Computed values

compound  system  theory  remark  bond length averaged over the stretching bonds [Å]
clean 2×1-reconstructed Si(001) surface  band of the Si-Si stretch of Si bonded to three Cl and Si (mixed with the symmetric Si-Cl stretch of Cl bonded to Si; one mode per cell) at the reacting site after the step SiHCl3(g) → SiCl3* + H* (at the two atoms of one dimer (bare Si and bare Si)), 2.4 nm² surface cell  PBEsol  the product may have lower forms  2.341